First-principles data

InAg2Sr5 (Fmmm, No. 69), La substitutional on Sr (La_Sr) (9-fold site), sublattice concentration 1/20 by r2SCAN meta-GGA => lattice parameter along the a axis 12.12 Å, b-axis lattice constant 12.12 Å, c lattice constant 15.89 Å, average of the 9 shortest interatomic distances from the doping site 3.627 Å, change in cell volume per atom -0.684 %
Au3RbSi (R3m, No. 160) by r2SCAN meta-GGA => lattice parameter along the a axis 6.811 Å, c lattice constant 8.753 Å, D_calc 9.978 g/cm³, average nearest-neighbour interatomic distance 2.631 Å, average nearest-neighbor distance around Si (CN = 6) 2.527 Å
Cu2SiTe4 (I-42m, No. 121) by r2SCAN meta-GGA => lattice parameter along the a axis 5.927 Å, c lattice constant 11.04 Å
open-framework silicon (Si24) (Cmcm, No. 63), Mo at a substitutional site (Mo_Si) (site 3 of 3), sublattice concentration 1/36 by r2SCAN meta-GGA => lattice parameter along the a axis 3.837 Å, b-axis lattice constant 10.76 Å, c lattice constant 12.76 Å, average of the 4 shortest interatomic distances from the doping site 2.450 Å, change in cell volume per atom 1.152 %
ZrTi2NiSi4 (Pm), V substituting for Zr, 1 in 4 by r2SCAN meta-GGA => lattice parameter along the a axis 5.022 Å, b-axis lattice constant 3.721 Å, c lattice constant 6.280 Å, average of the 14 shortest interatomic distances from the doping site 2.897 Å, change in cell volume per atom -1.788 %
Y3C (Immm, No. 71) by r2SCAN meta-GGA => lattice parameter along the a axis 3.614 Å, b-axis lattice constant 5.016 Å, c lattice constant 11.42 Å, D_calc 4.472 g/cm³, average nearest-neighbour interatomic distance 2.482 Å, minimum nearest-neighbour distance 2.473 Å
AuBa2O2Br (R-3m, No. 166) by HSE06 hybrid DFT => lattice parameter along the a axis 4.323 Å, c lattice constant 30.20 Å
TaLaBa2O6 (R-3, No. 148), Y substitutional on Ba (Y_Ba), 12.5% Y substitution by r2SCAN meta-GGA => lattice parameter along the a axis 6.136 Å, c lattice constant 14.69 Å, average of the 3 shortest interatomic distances from the doping site 2.365 Å, change in cell volume per atom -1.409 %
Ga2Al4P5As (Cm), Sn substituting for Al (site 3 of 4), 1 in 12 by r2SCAN meta-GGA => lattice parameter along the a axis 12.95 Å, b-axis lattice constant 3.904 Å, c lattice constant 11.01 Å, average of the 4 shortest interatomic distances from the doping site 2.540 Å, change in cell volume per atom 1.074 %
ordered LaIr2Ge0.5Si1.5 (P-4m2, No. 115) by r2SCAN meta-GGA => lattice parameter along the a axis 4.227 Å, c lattice constant 9.990 Å
TiCuGe (I4/mmm, No. 139), Bi substitutional on Ge (Bi_Ge), sublattice concentration 1/18 by r2SCAN meta-GGA => lattice parameter along the a axis 3.653 Å, c lattice constant 13.20 Å, average of the 9 shortest interatomic distances from the doping site 2.713 Å, change in cell volume per atom 1.542 %
Cu2GeSeTe2 (Imm2, No. 44) by r2SCAN meta-GGA => lattice parameter along the a axis 4.237 Å, b-axis lattice constant 12.42 Å, c lattice constant 5.706 Å, D_calc 5.906 g/cm³, average nearest-neighbour interatomic distance 2.473 Å, minimum nearest-neighbour distance 2.403 Å
TaNb14Mo (P4/mmm) by r2SCAN meta-GGA => lattice parameter along the a axis 6.583 Å, c lattice constant 6.578 Å
C11b PdTi2, Ag substitutional on Pd (Ag_Pd), sublattice concentration 1/9 by r2SCAN meta-GGA => lattice parameter along the a axis 3.096 Å, c lattice constant 10.05 Å, average of the 8 shortest interatomic distances from the doping site 2.765 Å, change in cell volume per atom 0.800 %
Pt2PuSi2 (Cmme, No. 67), Al substitutional on Si (Al_Si) (4-fold site), sublattice concentration 1/12 by DFT (PBEsol) (remark: not the ground state) => lattice parameter along the a axis 5.864 Å, b-axis lattice constant 5.912 Å, c lattice constant 9.895 Å, average of the 4 shortest interatomic distances from the doping site 2.476 Å, change in cell volume per atom 0.465 %
LaSnSbO6 (P312) by r2SCAN meta-GGA => lattice parameter along the a axis 5.347 Å, c lattice constant 5.199 Å, D_calc 6.132 g/cm³, average nearest-neighbour interatomic distance 2.055 Å, minimum nearest-neighbour distance 1.995 Å
stannite Cu2CdSiTe4 (I-42m), Fe substituting for Cu, 1 in 8 by r2SCAN meta-GGA => lattice parameter along the a axis 6.157 Å, c lattice constant 11.88 Å, average of the 4 shortest interatomic distances from the doping site 2.599 Å, change in cell volume per atom 0.416 %
Ni2DyP2 (I4/mmm, No. 139), Y substitutional on Dy (Y_Dy), sublattice concentration 1/5 by DFT (PBEsol) => lattice parameter along the a axis 3.807 Å, c lattice constant 9.381 Å, average of the 16 shortest interatomic distances from the doping site 2.972 Å, change in cell volume per atom 0.269 %
yttrium indium oxide (Pnma, No. 62) by HSE06 hybrid DFT => lattice parameter along the a axis 5.780 Å, b-axis lattice constant 8.145 Å, c lattice constant 5.471 Å, D_calc 6.491 g/cm³, average nearest-neighbour interatomic distance 2.162 Å, minimum nearest-neighbour distance 2.124 Å
zinc-blende gallium nitride, Ag substitutional on Ga (Ag_Ga), sublattice concentration 1/16 by r2SCAN meta-GGA => lattice parameter along the a axis 4.527 Å, average of the 4 shortest interatomic distances from the doping site 2.178 Å, change in cell volume per atom 1.978 %
In3GaP4 (I212121), Sn substituting for In (site 3 of 3), 1 in 12 by r2SCAN meta-GGA => lattice parameter along the a axis 5.806 Å, b-axis lattice constant 5.827 Å, c lattice constant 23.17 Å, average of the 4 shortest interatomic distances from the doping site 2.594 Å, change in cell volume per atom 0.942 %
Si2CN4 (Aea2), Ni substituting for C, 25% Ni by HSE06 hybrid DFT => lattice parameter along the a axis 5.516 Å, b-axis lattice constant 14.12 Å, c lattice constant 4.862 Å, average of the 2 shortest interatomic distances from the doping site 1.579 Å, change in cell volume per atom 1.763 %
MoTiCN (P63mc, No. 186) by DFT (PBEsol) => lattice parameter along the a axis 2.887 Å, c lattice constant 11.10 Å
CdCu2GeS3Te (Cm, No. 8) by HSE06 hybrid DFT => lattice parameter along the a axis 8.087 Å, b-axis lattice constant 8.003 Å, c lattice constant 6.718 Å, D_calc 5.037 g/cm³, average nearest-neighbour interatomic distance 2.348 Å, lattice parameter β (conventional cell) 125.6 degrees